a single F adatom on Cu(100) by PBEsol (remark: not checked against measurements) => energy of adsorption from the free atom (negative for stable adsorption) -4.328 eV
lone copper atom on ruthenium (0001) carrying 25% of a monolayer of sulfur by RPBE (remark: the same calculation in r2SCAN+rVV10 missed its lab check on metal adatoms; the added element's arrangement is assumed) => energy of adsorption from the free atom (negative for stable adsorption) -2.481 eV
Ag monomer on Al(111) by r²SCAN+rVV10 (remark: this method missed its lab check on metal adatoms) => energy of adsorption from the free atom (negative for stable adsorption) -2.394 eV
isolated W adatom on W(110) with 0.25 ML of Pd substituted into the surface layer by PBEsol (remark: the same calculation in r2SCAN+rVV10 missed its lab check on metal adatoms; the added element's arrangement is assumed) => energy of adsorption from the free atom (negative for stable adsorption) -7.541 eV
a single Pt adatom on TiN(111), with a full layer of O in the places of the next N by rev-vdW-DF2 (remark: the same calculation in r2SCAN+rVV10 missed its lab check on metal adatoms; the adatom is metastable, as it's lower once it enters or rearranges the surface; an idealized termination) => energy of adsorption from the free atom (negative for stable adsorption) -1.982 eV
isolated Ru adatom on one Cu layer pseudomorphic with Ir(111) by RPBE (remark: the same calculation in r2SCAN+rVV10 missed its lab check on metal adatoms; the adatom is metastable, as it's lower once it enters or rearranges the surface; it's partly embedded in the top layer; the added element's arrangement is assumed) => energy of adsorption from the free atom (negative for stable adsorption) -3.163 eV
isolated Co adatom on Co(0001) with 0.25 ML of Cu substituted into the surface layer by RPBE (remark: the same calculation in r2SCAN+rVV10 missed its lab check on metal adatoms; the added element's arrangement is assumed) => energy of adsorption from the free atom (negative for stable adsorption) -3.394 eV
isolated Mo adatom on Mo(110) with 0.25 ML of Zr substituted into the surface layer by PBEsol (remark: the same calculation in r2SCAN+rVV10 missed its lab check on metal adatoms; the added element's arrangement is assumed) => energy of adsorption from the free atom (negative for stable adsorption) -5.977 eV
a single Cu adatom on bare θ-TaN(0001), ending in Ta by RPBE (remark: the same calculation in r2SCAN+rVV10 missed its lab check on metal adatoms) => energy of adsorption from the free atom (negative for stable adsorption) -3.299 eV
single Mo adatom on clean Si(100)-p(2×2) with buckled dimers by HSE06+D3(BJ)//r²SCAN+rVV10 (remark: the same calculation in r2SCAN+rVV10 missed its lab check on metal adatoms; it lies within the top layers, so is no ordinary adatom; D3's coefficients switch near this geometry) => energy of adsorption from the free atom (negative for stable adsorption) -3.908 eV
Pt monomer on Pt(110) by r²SCAN+rVV10 (remark: this method missed its lab check on metal adatoms; the slab's magnetism may be an artefact) => energy of adsorption from the free atom (negative for stable adsorption) -5.866 eV
Mg monomer on Ni(111) by r²SCAN+rVV10 (remark: this method missed its lab check on metal adatoms) => energy of adsorption from the free atom (negative for stable adsorption) -2.439 eV
single W adatom on Ta(110) with 0.25 ML In substituted into the top layer by r²SCAN+rVV10 (remark: this method missed its lab check on metal adatoms; the added element's arrangement is assumed) => energy of adsorption from the free atom (negative for stable adsorption) -5.793 eV